| crystal | case | functional | remark | result |
|---|---|---|---|---|
| hydroxylated hexagonal La$_{2}$O$_{3}$(0001) (10.0 OH/nm²) | reaction O-H* + HfCl4 → O-HfCl3* + HCl, 1.20 nm² cell | r2SCAN+rVV10 | other bonds change too; the saddle may be that of another motion; the slab has a lower form; the surface has many forms, and lower ones may exist | H-Cl distance at the transition state (a bond that the reaction forms) 1.28 Å; Hf-O distance at the transition state (a bond that the reaction forms) 2.01 Å; O-H distance at the transition state (a bond that the reaction breaks) 3.48 Å; lower bound on the transition state's imaginary frequency 147 cm-1 |
| hydroxylated anatase-phase TiO$_{2}$ (001), terminal OH site density 4.7 per nm² | reaction O-H* + MoO2Cl2 → O-MoO2Cl* + HCl (first ligand exchange), 1.28 nm² cell | r2SCAN+rVV10 | - | H-Cl distance at the transition state (a bond that the reaction forms) 2.05 Å; Mo-O distance at the transition state (a bond that the reaction forms) 2.03 Å; O-H distance at the transition state (a bond that the reaction breaks) 1.00 Å; Mo-Cl distance at the transition state (a bond that the reaction breaks) 2.55 Å; lower bound on the transition state's imaginary frequency 40 cm-1 |
| hydrogen-passivated (2×1) reconstruction of the silicon (001) surface, outside the reaction site | reaction Cl* + H* → HCl(g) (recombinative desorption; both atoms leave one Si atom) with both atoms from the first of two neighbouring top atoms that aren't dimerised (SiH-Cl and GeH-H), 2.36 nm² cell | r2SCAN+rVV10 | - | H-Cl distance at the transition state (a bond that the reaction forms) 1.46 Å; Si-H distance at the transition state (a bond that the reaction breaks) 1.77 Å; Si-Cl distance at the transition state (a bond that the reaction breaks) 2.89 Å; lower bound on the transition state's imaginary frequency 167 cm-1 |
| TiN(111) with θ(O) = 1 at the next N sites and θ(H) = 1/3 on top of the O | reaction O-H* + MoO2Cl2 → O-MoO2Cl* + HCl, 0.93 nm² cell | r2SCAN+rVV10 | - | H-Cl distance at the transition state (a bond that the reaction forms) 1.35 Å; Mo-O distance at the transition state (a bond that the reaction forms) 1.94 Å; O-H distance at the transition state (a bond that the reaction breaks) 1.56 Å; Mo-Cl distance at the transition state (a bond that the reaction breaks) 3.09 Å; lower bound on the transition state's imaginary frequency 58 cm-1; zero-point correction to the transition-state energy (relative to the separated reactants) -0.09 eV |
| amorphous SiO2 with 4.1 OH per nm² | reaction O-H* + O-BCl2* → (O)2BCl* + HCl (later ligand exchange; following O-H* + BCl3 → O-BCl2* + HCl; the grafted B is bonded to one O and one OH of the surface), 1.45 nm² cell | r2SCAN+rVV10 | one patch of a glass that a learned potential made | H-Cl distance at the transition state (a bond that the reaction forms) 1.90 Å; O-H distance at the transition state (a bond that the reaction breaks) 1.03 Å; B-Cl distance at the transition state (a bond that the reaction breaks) 2.44 Å; lower bound on the transition state's imaginary frequency 324 cm-1 |
| Cl-covered Si(001)-2×1 | reaction H(g) + Cl* → HCl(g) (abstraction by a radical) at a surface Ge atom next to Si, 2.36 nm² cell | r2SCAN+rVV10 | - | H-Cl distance at the transition state (a bond that the reaction forms) 1.94 Å; Ge-Cl distance at the transition state (a bond that the reaction breaks) 2.23 Å; lower bound on the transition state's imaginary frequency 447 cm-1 |
| SiC (4H polytype, (0001) surface, one OH bound to each top Si) | reaction O-H* + MoCl5 → O-MoCl4* + HCl, 0.98 nm² cell | r2SCAN+rVV10 | on the hexagonally stacked one of this polytype's two terraces | H-Cl distance at the transition state (a bond that the reaction forms) 1.42 Å; Mo-O distance at the transition state (a bond that the reaction forms) 1.87 Å; O-H distance at the transition state (a bond that the reaction breaks) 1.34 Å; Mo-Cl distance at the transition state (a bond that the reaction breaks) 3.37 Å; lower bound on the transition state's imaginary frequency 86 cm-1; zero-point correction to the transition-state energy (relative to the separated reactants) -0.12 eV |
| α-phase Al$_{2}$O$_{3}$(0001) surface after hydroxylation, with an areal density of bridging OH of 15.3 nm⁻² | reaction O-H* + WCl5 → O-WCl4* + HCl (first ligand exchange), 1.37 nm² cell | r2SCAN+rVV10 | the saddle covers only part of the step | H-Cl distance at the transition state (a bond that the reaction forms) 2.05 Å; W-O distance at the transition state (a bond that the reaction forms) 1.83 Å; O-H distance at the transition state (a bond that the reaction breaks) 0.99 Å; W-Cl distance at the transition state (a bond that the reaction breaks) 2.43 Å; lower bound on the transition state's imaginary frequency 725 cm-1 |